At the hybrid DFT (HSE06) level, BP3N6 (P1, no. 1) shows a calculated direct band gap of 5.45 eV.
According to DFT (r2SCAN), LaC4 (C2/m) has a magnetization M of 0.0 μ_B/atom.
At the DFT-PBE level, BaY2NiO5 (Immm) shows a largest local moment of 1.38 μB, a magnetization of 0.00 T and an energy by which FM order is favored over the best competing order of -143 meV per magnetic atom.
At the DFT (r2SCAN) level, LaPt2Ge2 (I4/mmm) shows a magnetization M of 0.0 μ_B/atom.